CsWTc2As3 in P21/m
functional: r²SCAN+rVV10
E_f: -0.36 eV per atom

Mn3O2S in Cc, No. 9
functional: PBE
E_f: -1.11 eV per atom

TiTc2O6 in P-31m, No. 162
functional: r2SCAN
E_f: -2.18 eV per atom

CaNi(SeO3)2 in P21/m, No. 11
functional: r²SCAN+U
E_f: -1.56 eV per atom

monoclinic zirconia in P21/c, No. 14
functional: r²SCAN+rVV10
E_f: -3.80 eV per atom
measured: formation enthalpy -1100.6 kJ/mol (baddeleyite, 298 K)

Ca2CuZn2P3 in P3m1, No. 156
functional: r²SCAN+rVV10
E_f: -0.88 eV per atom

LaAuPb in P63/mmc, No. 194
functional: r2SCAN
E_f: -0.78 eV per atom

ThC2Cl2 in Pmmn, No. 59
functional: r²SCAN+rVV10
E_f: -1.03 eV per atom

Mn5Fe2S8 in Amm2, No. 38
functional: r2SCAN
E_f: -0.91 eV per atom

LaPdBi in F-43m
functional: PBE
E_f: -0.99 eV per atom

MnGeTeO6 in P42nm, No. 102
functional: r2SCAN
E_f: -1.50 eV per atom

TlMnO(OH)3 in C2
functional: r²SCAN+U+rVV10
E_f: -1.26 eV per atom

Bi2Sn2Se2S3 in Pnma, No. 62
functional: r²SCAN+rVV10
E_f: -0.45 eV per atom

3R-zirconium dichloride
functional: r²SCAN+D4
E_f: -2.02 eV per atom
measured: ZrCl2 (phase not stated): formation enthalpy -502 kJ/mol (298.15 K)

TlC7F in P3
functional: r²SCAN+rVV10
E_f: -0.39 eV per atom

Tl2Hf2O5 in C2/m, No. 12
functional: HSE06
E_f: -2.49 eV per atom

RhSn4 in I4/mmm, No. 139
functional: PBE
E_f: -0.19 eV per atom

NaAgF3 in Cc, No. 9
functional: r2SCAN
E_f: -1.97 eV per atom

TlEuCl3 in R-3c, No. 167
functional: r²SCAN+rVV10
E_f: -2.12 eV per atom

KBa4BiP2 in C2/c, no spin
functional: r²SCAN+rVV10
E_f: -1.12 eV per atom

Cs5Pd2Pb8 in Cmmm
functional: r²SCAN+rVV10
E_f: -0.28 eV per atom

BiInBr4 in I41/a, No. 88
functional: optB86b-vdW
E_f: -0.64 eV per atom

ArNiF4 in P-1
functional: r²SCAN+rVV10
E_f: -1.32 eV per atom

BaSr3Nb2Mo2O12 in P222, No. 16
functional: r2SCAN
E_f: -2.91 eV per atom